Calculated properties

(2×2)-O_hcp/Ru(0001) at θ_O = 0.25, Cl atom (bonded to 3 Ru of the surface) of reacted SiHCl3 (split into Cl2Si (on O and Ru), H (on Ru) and Cl (on Ru)), coverage 0.99 per nm² by r2SCAN+rVV10 (remark: other products may be lower) => min. Cl-Ru bond length (to surface) 2.47 Å, longest adsorbate–surface Cl–Ru bond 2.48 Å, z coordinate relative to the highest non-hydrogen atom of the slab without adsorbate 0.8 Å